- H3O⁺-assisted cleavage of the Si-N bond in SiH2(NH2)-NHSiH3 (a model cluster for hydrogen-rich silicon nitride or polysilazane) by aqueous HF, 3 further explicit waters, etchant at 1 mol/L, its parts already together, associative path: LC-ωPBE-D3(BJ)/SMD//B3LYP-D4 (remark: this method missed its lab check) G_rel of the 4th intermediate (adduct, 25 °C, separated reactants as reference) -81.1 kJ mol⁻¹, Gibbs free energy of the product complex relative to the separated reactants at 25 °C -112.5 kJ mol⁻¹
- the aqueous cleavage of the Si-N bond of Si(NH2)3-NH2 (a cluster model of silicon nitride) by water (helped by acetic acid), 3 further explicit waters, etchant at 1 mol/L, associative path: ωB97M-V/SMD//B3LYP-D4 (remark: this method missed its lab check) G_rel of the 4th intermediate (adduct, 25 °C, separated reactants as reference) -61.2 kJ mol⁻¹, G_rel of the 5th intermediate (adduct, T = 25 °C, referenced to separated reactants) -63.7 kJ mol⁻¹, fourth transition-state free energy with respect to infinitely separated reactants (silicon–nitrogen bond cleavage, 25 °C) -26.4 kJ mol⁻¹, Gibbs free energy of the product complex relative to the separated reactants at 25 °C -101.5 kJ mol⁻¹
- the aqueous cleavage of the Si-O bond of SiF3-OSi(OH)3 (a cluster model of SiO2) by H2PO4⁻, 3 further explicit waters, etchant at 1 mol/L, associative path: r²SCAN-D4/SMD//B3LYP-D4 (remark: this method missed its lab check) G_rel of the 4th intermediate (adduct, 25 °C, separated reactants as reference) -10.7 kJ mol⁻¹, Gibbs free energy of the fifth transition state (Si–O bond cleavage) relative to the separated reactants at 25 °C 3.5 kJ mol⁻¹, Gibbs free energy of the product complex relative to the separated reactants at 25 °C -23.8 kJ mol⁻¹
- HF-mediated Si–N bond breaking with H3O⁺ participation in the Si(NH2)3-N(SiH3)2 cluster model of SiN_x in aqueous media, 3 further explicit waters, etchant at 1 mol/L, its parts already together, associative path: r²SCAN-D4/SMD//B3LYP-D4 (remark: this method missed its lab check) G_rel of the 4th intermediate (adduct, 25 °C, separated reactants as reference) -159.3 kJ mol⁻¹, free energy of TS5 (2 H transfers) relative to isolated reactants at 25 °C -84.2 kJ mol⁻¹, G_rel of the 5th intermediate (adduct, T = 25 °C, referenced to separated reactants) -93.2 kJ mol⁻¹, ΔG(isolated reactants → TS6) at 25 °C with the Si-N bond breaking in TS6 -84.5 kJ mol⁻¹, Gibbs free energy of the product complex relative to the separated reactants at 25 °C -190.4 kJ mol⁻¹
- the aqueous cleavage of the Si-N bond of Si(OSiH3)(NH2)2-NHSiH3 (a cluster model of silicon oxynitride) by acid hydrolysis with H3O⁺, 3 further explicit waters, etchant at 1 mol/L, associative path: ωB97M-V/SMD//B3LYP-D4 (remark: this method missed its lab check) G_rel of the 4th intermediate (adduct, 25 °C, separated reactants as reference) -32.3 kJ mol⁻¹, free energy of TS5 (3 H transfers) relative to isolated reactants at 25 °C -7.8 kJ mol⁻¹, G_rel of the 5th intermediate (adduct, T = 25 °C, referenced to separated reactants) -72.8 kJ mol⁻¹, ΔG(isolated reactants → TS6) at 25 °C with the Si-N bond breaking in TS6 -54.9 kJ mol⁻¹, Gibbs free energy of the product complex relative to the separated reactants at 25 °C -94.4 kJ mol⁻¹
- reaction of H3PO4 with Si(NH2)3–NHSi(CH3)3 (model compound for SiCN) that cleaves the Si–N linkage in aqueous solution, 3 further explicit waters, etchant at 1 mol/L, associative path: ωB97M-V/SMD//B3LYP-D4 (remark: this method missed its lab check) G_rel of the 4th intermediate (adduct, 25 °C, separated reactants as reference) -59.6 kJ mol⁻¹, G(TS5) − G(separated reactants) for H transfer at 25 °C -51.1 kJ mol⁻¹, G_rel of the 5th intermediate (adduct, T = 25 °C, referenced to separated reactants) -54.3 kJ mol⁻¹, Gibbs energy of the sixth transition state relative to the separated reactants (Si-O forms, 25 °C) -26.8 kJ/mol, Gibbs free energy change ΔG from the free reactants to the 6th intermediate (adduct) at 25 °C -88.1 kJ mol⁻¹, Gibbs energy of the seventh transition state relative to the separated reactants (H transfer, 25 °C) -51.8 kJ/mol
- the aqueous cleavage of the Si-O bond of Si(OH)3-OB(OH)3⁻ (a cluster model of borosilicate glass) by HF with H3O⁺, 3 further explicit waters, etchant at 1 mol/L, its parts already together, associative path: ωB97M-V/C-PCM//B3LYP-D4 (remark: this method missed its lab check) G_rel of the 4th intermediate (adduct, 25 °C, separated reactants as reference) -55.6 kJ mol⁻¹, Gibbs free energy of the fifth transition state (Si–O bond cleavage) relative to the separated reactants at 25 °C -41.1 kJ mol⁻¹, Gibbs free energy of the product complex relative to the separated reactants at 25 °C -75.7 kJ mol⁻¹
- Si–N bond rupture upon NH3 attack on the silicon nitride model compound Si(NH2)2F-NHSiH3 in aqueous media, 3 further explicit waters, etchant at 1 mol/L, associative path: LC-ωPBE-D3(BJ)/SMD//B3LYP-D4 (remark: this method missed its lab check) G_rel of the 4th intermediate (adduct, 25 °C, separated reactants as reference) 61.7 kJ mol⁻¹, G(TS5) − G(separated reactants) for H transfer at 25 °C 62.1 kJ mol⁻¹, G_rel of the 5th intermediate (adduct, T = 25 °C, referenced to separated reactants) 61.5 kJ mol⁻¹, ΔG(isolated reactants → TS6) at 25 °C with the Si-N bond breaking in TS6 73.5 kJ mol⁻¹, Gibbs free energy of the product complex relative to the separated reactants at 25 °C 4.9 kJ mol⁻¹
- Si–N bond scission by aqueous HF/HCl in the SiN_x model cluster Si(NH2)2(OH)-NHSiH3, 3 further explicit waters, etchant at 1 mol/L, its parts already together, associative path: ωB97M-V/C-PCM//B3LYP-D4 (remark: this method missed its lab check) G_rel of the 4th intermediate (adduct, 25 °C, separated reactants as reference) -136.3 kJ mol⁻¹, Gibbs free energy of the fifth transition state (Si–N bond cleavage) relative to the separated reactants at 25 °C -115.1 kJ mol⁻¹, Gibbs free energy of the product complex relative to the separated reactants at 25 °C -150.0 kJ mol⁻¹
- H3PO4-assisted hydrolysis of the Si–O bond in the silicon oxynitride cluster model Si(NH2)3-OSiH3 in aqueous solution, 3 further explicit waters, etchant at 1 mol/L, associative path: r²SCAN-D4/SMD//B3LYP-D4 (remark: this method missed its lab check) G_rel of the 4th intermediate (adduct, 25 °C, separated reactants as reference) -52.5 kJ mol⁻¹, Gibbs energy of the fifth transition state relative to the separated reactants (Si-O forms and H transfer, 25 °C) -30.0 kJ/mol, G_rel of the 5th intermediate (adduct, T = 25 °C, referenced to separated reactants) -96.1 kJ mol⁻¹, Gibbs energy of the sixth transition state relative to the separated reactants (Si-O breaks and H transfer, 25 °C) -24.6 kJ/mol, Gibbs free energy of the product complex relative to the separated reactants at 25 °C -60.2 kJ mol⁻¹
- splitting in aqueous solution, by the F⁻ anion with the NH4⁺ cation, of the Si–N bond in the SiF3-NHSiH3 cluster used to model silicon nitride, 3 further explicit waters, etchant at 1 mol/L, its parts already together, associative path: DLPNO-CCSD(T)/CBS//B3LYP-D4 plus ωB97M-V/SMD solvation (remark: this method missed its lab check) G_rel of the 4th intermediate (adduct, 25 °C, separated reactants as reference) -46.8 kJ mol⁻¹, Gibbs free energy of the fifth transition state (Si–N bond cleavage) relative to the separated reactants at 25 °C -29.1 kJ mol⁻¹, Gibbs free energy of the product complex relative to the separated reactants at 25 °C -48.5 kJ mol⁻¹
- ethylenediamine-promoted hydrolytic cleavage of the Si–N bond of SiF3-N(SiH3)2 (a cluster representing silicon nitride) in water, 3 further explicit waters, etchant at 1 mol/L, associative path: ωB97M-V/SMD//B3LYP-D4 (remark: this method missed its lab check) G_rel of the 4th intermediate (adduct, 25 °C, separated reactants as reference) -37.0 kJ mol⁻¹, Gibbs free energy of the fifth transition state (Si–N bond cleavage) relative to the separated reactants at 25 °C -34.0 kJ mol⁻¹, Gibbs free energy of the product complex relative to the separated reactants at 25 °C -81.3 kJ mol⁻¹